First-principles data

At the r2SCAN+U level, MnPtTiO₆ [No. 163] shows a formation energy of -1.85 eV per atom.
At the r2SCAN+U level, Fr₄Np₃Si₄O₁₇ [No. 12] shows a formation energy of -3.01 eV per atom.
According to r2SCAN shifted to the HSE06 gap, Li₅AmO₅ [No. 12] has a RI at 589 nm (vibration direction 22° from b) of 1.93, a refractive index at 589 nm in a direction 37° from the a axis of 1.94 and a principal refractive index at 589 nm (axis inclined 50° to c) of 1.99.
According to DFT-r2SCAN, Na₃Mn₂CrS₆ [No. 12] has an effective mass of electrons of 1.20 m0.
At the r2SCAN+U level, La₂NiOsO₆ [No. 148] shows a basal-plane hole effective mass of 11 m0 and an effective mass of holes in the c direction of 2.7 m0.
At the DFT-r2SCAN level, TaRuRhZn [No. 216] shows a Fermi-level density of states g(EF) in the presence of SOC of 0.08 per eV per atom and a cohesive energy Ec including the spin-orbit interaction of 5.67 eV per atom.
At the DFT-r2SCAN level, NiAgZn₂ [No. 123] shows a nearest-neighbour Ni–Zn distance of 2.48 angstrom and a shortest Ag–Ag distance of 2.79 angstrom.
At the DFT-r2SCAN level, Y₂RhPt₃In₂ [No. 156] shows a number of electrons in occupied 4d states per Y atom of 2.0, an Y 4d-band center vs. EF (occupied states) of -2.71 eV, a number of electrons in occupied 4d states per Rh atom of 8.5, a Rh 4d-band center vs. EF (occupied states) of -1.97 eV, a number of electrons in occupied 5d states per Pt atom of 9.0 and a Pt 5d-band center vs. EF (occupied states) of -3.24 eV.